According to r²SCAN, CoB in Pm-3m has a computed band gap of 0.00 eV. As measured, CoB (Pnma) has a band gap of 0 eV (a metal, no gap). According to vdW-DF-C09, Ca3SiN in Pm-3m, cubic (constrained to the Ca3GeN lattice) has a computed band gap of 0.00 eV.